Simulation summary

rev-vdW-DF2 gives WMo3Te8 in Imm2 (+1% uniaxial strain along [100], other dimensions held) (remark: doubtful: the k-points may have missed a band edge, or a crossing of bands) an electron effective mass m* of 0.51 m_e.

r2SCAN+rVV10 predicts that Mn1 S3 Zn2 in I-4m2 has an electron effective mass m* of 0.50 m_e.